DFT results

compound & case & functional & remark & electronic reaction energy ΔE$_r$ [eV] & reaction free energy at 200 °C with each gas at 1 bar [eV] & reaction free energy at 300 °C with each gas at 1 bar [eV] & reaction free energy at 400 °C with each gas at 1 bar [eV] \\
\hline
the reaction 20 Mo(s) + MoCp2Cl2(g) → MoCl2(s) + 10 Mo2C(s) + 5 H2(g) & - & optB88-vdW//rev-vdW-DF2 & this method missed its lab check, putting depositions too far uphill & -7.22 & -10.58 & -10.99 & -11.44 \\
reaction Mo(PF3)6(g) + 2/3 O3(g) → Mo(s) + 2 POF3(g) + 4 PF3(g) & - & optB88-vdW//rev-vdW-DF2 & this method missed its lab check, putting depositions too far uphill & -3.28 & -6.94 & -7.64 & -8.32 \\
reaction 5 Ni(CH2CHCH2)Cp(g) + 8 AlCl3(g) + 29/2 H2(g) → Ni5Al3(s) + 5 AlCp(g) + 5 C2H2(g) + 5 CH4(g) + 24 HCl(g) & - & r2SCAN+rVV10//rev-vdW-DF2 & this method missed its lab check, putting depositions too far uphill & 29.31 & 20.94 & 19.21 & 17.50 \\
reaction 4 Al(CH3CH(CH2)CH3)3(g) + 9/2 [Cu(Me-amd)]2(g) → Cu9Al4(s) + 9 HMe-amd(g) + 12 CH3C(CH2)CH3(g) + 3/2 H2(g) & HMe-amd: N,N'-dimethylacetamidine, Me-amd: N,N'-dimethylacetamidinate & r2SCAN+rVV10//rev-vdW-DF2 & this method missed its lab check, putting depositions too far uphill & -1.54 & -13.69 & -16.04 & -18.37 \\
reaction 2 MoCl5(g) + 5/2 N2H4(g) → Mo2N(s) + 2 N2(g) + 10 HCl(g) & - & RPBE//rev-vdW-DF2 & this method missed its lab check, putting depositions too far uphill & -0.47 & -6.29 & -7.26 & -8.23 \\
reaction Sc(Me-amd)Cp2(g) + 1/2 Si2H6(g) → ScSi(s) + 5/2 CpH(g) + 3/2 HCN(g) + 11/4 H2(g) + 1/4 N2(g) & Me-amd: N,N'-dimethylacetamidinate & RPBE//rev-vdW-DF2 & this method missed its lab check, putting depositions too far uphill & 4.69 & 0.55 & -0.18 & -0.92 \\
the reaction 3 Ni(dmap)2(g) + 1/2 [AlCl3]2(g) + 3/2 H2(g) → Ni3Al(s) + 3 Hdmap(g) + 3 CH3N(CH3)CH2C(CH3)O(g) + 3 HCl(g) & Hdmap: 1-dimethylamino-2-propanol, dmap: 1-dimethylamino-2-propoxide & RPBE//rev-vdW-DF2 & this method missed its lab check, putting depositions too far uphill & -0.04 & -4.54 & -5.42 & -6.29 \\
reaction Ni(iPr-dad)2(g) + 10/3 (CH3)2NNH2(g) → Ni(s) + 32/3 CH3NCH2(g) + 4/3 CH4(g) & iPr-dad: 1,4-diisopropyl-1,4-diazabutadiene & r2SCAN+rVV10//rev-vdW-DF2 & this method missed its lab check, putting depositions too far uphill & 6.85 & -0.65 & -2.01 & -3.37 \\
the reaction Co(tmeda)Cl2(g) + 2 AlH3(N(CH3)3)(g) → Co(s) + 2 AlCl(g) + CH3N(CH3)CHCHN(CH3)CH3(g) + 2 N(CH3)3(g) + 4 H2(g) & tmeda: tetramethylethylenediamine & RPBE//rev-vdW-DF2 & this method missed its lab check, putting depositions too far uphill & 1.65 & -2.71 & -3.51 & -4.31 \\
the reaction Cu(acac)2(g) + N2H4(g) → Cu(s) + 4/3 Hacac(g) + 2/3 CH3CCH(g) + 2/3 CH2CO(g) + NHNH(g) + 2/3 H2O(g) & Hacac: acetylacetone (enol), acac: acetylacetonate & rev-vdW-DF2 & this method missed its lab check, putting depositions too far uphill & 2.35 & 0.21 & -0.17 & -0.55 \\
reaction Co(iPr-amd)2(g) → Co(s) + 15/2 C(s) + 2 N2(g) + 17/2 CH4(g) & iPr-amd: N,N'-diisopropylacetamidinate & optB88-vdW//rev-vdW-DF2 & this method missed its lab check, putting depositions too far uphill & -4.57 & -11.61 & -12.90 & -14.16 \\
reaction 5 MoOCl4(g) + 13/2 Si2H6(g) → Mo5Si3(s) + 5 SiCl4(g) + 5 SiO(g) + 39/2 H2(g) & - & RPBE//rev-vdW-DF2 & this method missed its lab check, putting depositions too far uphill & -7.42 & -17.56 & -19.47 & -21.40 \\
the reaction Ni(EtCp)2(g) + 2 SiH3N(CH3)2(g) → NiSi2(s) + 2 cyclo[C(CHCH3)CHCHCHCH](g) + 2 HN(CH3)2(g) + 3 H2(g) & - & RPBE//rev-vdW-DF2 & this method missed its lab check, putting depositions too far uphill & 0.23 & -2.42 & -2.92 & -3.42 \\
the reaction Pt(acac)2(g) + 3/4 Zn(C2H5)2(g) → Pt(s) + 3/4 Zn(g) + 7/4 Hacac(g) + 15/8 C2H4(g) + 1/2 CO(g) & Hacac: acetylacetone (enol), acac: acetylacetonate & RPBE//rev-vdW-DF2 & this method missed its lab check, putting depositions too far uphill & 0.56 & -1.88 & -2.34 & -2.79 \\
reaction Ru(EtCp)2(g) + Al(C2H5)3(g) → RuAl(s) + 7/2 CH3CCH(g) + 19/4 C2H4(g) & - & RPBE//rev-vdW-DF2 & this method missed its lab check, putting depositions too far uphill & 6.69 & 1.16 & 0.12 & -0.90 \\
reaction W((CH3)3CN)2(N(CH3)2)2(g) + 4 N2H4(g) → W(s) + 12 HCN(g) + 17 H2(g) & - & rev-vdW-DF2 & this method missed its lab check, putting depositions too far uphill & 20.84 & 0.55 & -2.74 & -6.07 \\